DFT results

Task: estimate the r2SCAN molecular dynamics result for the antimony recoil atom in GaSb in No. 216 (PKA coordinated by 4 Ga, 144-atom supercell, 0 K, recoil direction [1 0.08 0.09], 55° from the direction to a bonded neighbor, impact parameter 1.6 Å with the Ga atom 4.8 Å ahead, single trajectory, PKA energy 15.7 eV).
Answer: number of gallium vacancies remaining 0.00, number of antimony vacancies remaining 1, number of displaced atoms remaining (interstitial, off-site or antisite) 2, number of same-species replacements 0.00 and final PKA displacement 5.2 Å